DFT results

cubic CoFe2O4 (Fd-3m, #227), +1.5% (001) biaxial strain | LAK | maximum site-projected spin moment: 4.168 μB
orthorhombic WS3 (Cmce, #64) | LDA | CBM effective mass: 0.36 m_e